DFT results

Task: estimate the GGA-PBEsol result for the neutral V(As) defect in titanium aluminum arsenide Ti6AlAs2 in P31m (27-atom simulation cell).
Answer: density of states within about 0.4 eV of the Fermi level 0.873 states/eV per atom

Q: What does BEEF-vdW give for Au substituting for Cu (site 3 of 3) in Sr5Cu3 in Fmmm (1 in 12)?
A: The density of states within about 0.4 eV of the Fermi level is 0.705 states/eV per atom.

Task: estimate the GGA-PBEsol result for the N(C) defect (3-fold site) in yttrium chromium carbide Y2Cr2C3 in C2/m (1 of 12 replaced).
Answer: density of states within about 0.4 eV of the Fermi level 0.607 states/eV per atom

Q: What does r²SCAN give for the Y-Ni-Sn compound Y3NiSn5 in P31m?
A: The density of states within about 0.4 eV of the Fermi level is 0.567 states/eV per atom.

Q: What does MS0 give for the As(Si) defect in magnesium yttrium platinum silicide Mg3Y3PtSi2 in P31m (1 of 12 replaced)?
A: The density of states within about 0.4 eV of the Fermi level is 0.338 states/eV per atom.

Task: estimate the OFR2 result for Zr4C2NO in R-3m.
Answer: density of states within about 0.4 eV of the Fermi level 0.306 states/eV per atom

Q: What does GFN1-xTB (tight binding) give for a neutral S-on-Se antisite (site 2 of 5) in a sheet of NbMo2SSe5 (27-atom cell)?
A: The density of states within about 0.4 eV of the Fermi level is 0.622 states/eV per atom.

Task: estimate the HSE result for the neutral V(Sc) defect (site 4 of 5) in Sc-Ga-Al compound Sc12GaAl3 in P4/mmm (32-atom simulation cell).
Answer: density of states within about 0.4 eV of the Fermi level 1.011 states/eV per atom

Task: estimate the LDA result for the neutral Zr(i) defect in hafnium zirconium tantalum sulfide HfZrTaS6 in P312 (27-atom simulation cell).
Answer: density of states within about 0.4 eV of the Fermi level 0.415 states/eV per atom

Task: estimate the SG4 result for a neutral H interstitial in Ba2Au4GaGe3 in P-4m2 (30-atom cell) (remark: doubtful: the average over energy may be far from the value at the Fermi level itself, and can even change the other way).
Answer: density of states within about 0.4 eV of the Fermi level 0.449 states/eV per atom

Task: estimate the HSE result for the Au(Ti) defect in titanium zinc nitride Ti2ZnN in P63/mmc (6.25% Au doping).
Answer: density of states within about 0.4 eV of the Fermi level 0.350 states/eV per atom

Q: What does GGA-PBEsol give for the Zn(Sn) defect (site 3 of 3) in Ca-Ag-Al-Sn compound Ca2Ag3AlSn4 in C222 (1 of 12 replaced)?
A: The density of states within about 0.4 eV of the Fermi level is 0.272 states/eV per atom.

Task: estimate the r2SCAN+rVV10 result for the Ni-Al compound NiAl7 in Fm-3m (remark: doubtful).
Answer: density of states within about 0.4 eV of the Fermi level 0.442 states/eV per atom

Q: What does HSE give for Sr substituting for Ca in Ca2Ni4InSb3 in C222 (1 in 6)?
A: The density of states within about 0.4 eV of the Fermi level is 0.390 states/eV per atom.

Q: What does GGA-PBEsol give for Al substituting for Ge in MnCo2Ge in Fm-3m (1 in 8)?
A: The density of states within about 0.4 eV of the Fermi level is 0.412 states/eV per atom, the spin polarisation near the Fermi level is 68.79 %, the net spin moment of the cell is 39 μB and the largest spin moment on one atom is 2.945 μB.

Task: estimate the GGA-PBEsol result for NbRuCoNi in Pmmm.
Answer: density of states within about 0.4 eV of the Fermi level 0.913 states/eV per atom, spin polarisation near the Fermi level -8.56 % and largest spin moment on one atom 0.676 μB

Q: What does r²SCAN give for the Cu(Pt) defect in Pt-Ni-Ga compound Pt2NiGa in P4/mmm (1 of 16 replaced)?
A: The density of states within about 0.4 eV of the Fermi level is 0.753 states/eV per atom.

Q: What does BEEF-vdW give for In substituting for Mg in MgTiZn in P4/nmm (1 in 8)?
A: The density of states within about 0.4 eV of the Fermi level is 0.789 states/eV per atom.

Q: What does LDA give for Ir substituting for Ru in RuAgCuO4 in Imma (1 in 4)?
A: The density of states within about 0.4 eV of the Fermi level is 0.674 states/eV per atom, the spin polarisation near the Fermi level is -0.64 %, the net spin moment of the cell is 1.074 μB and the largest spin moment on one atom is 0.550 μB.

Task: estimate the HSE result for In substituting for Au (site 1 of 2) in Au3Ag in I4/mmm (1 in 24).
Answer: density of states within about 0.4 eV of the Fermi level 0.238 states/eV per atom

Task: estimate the r²SCAN result for the Hf(Ti) defect (site 4 of 4) in Ti-Ru-Ni-Al compound Ti4Ru2NiAl9 in P4mm (1 of 8 replaced).
Answer: density of states within about 0.4 eV of the Fermi level 0.618 states/eV per atom

Q: What does rMS-RPBEl give for the Ti-Ir-Rh-In compound Ti3Ir2RhIn3 in P-62m (remark: doubtful: the average over energy may be far from the value at the Fermi level itself, and can even change the other way)?
A: The density of states within about 0.4 eV of the Fermi level is 0.529 states/eV per atom.

Task: estimate the GGA-PBEsol result for a neutral O interstitial in Ba4Au3Al in Pmm2 (32-atom cell).
Answer: density of states within about 0.4 eV of the Fermi level 0.726 states/eV per atom

Q: What does vdW-DF-cx give for the manganese iridium oxide Mn2IrO4 in Cmmm?
A: The density of states within about 0.4 eV of the Fermi level is 0.280 states/eV per atom, the spin polarisation near the Fermi level is 62.54 % and the largest spin moment on one atom is 4.030 μB.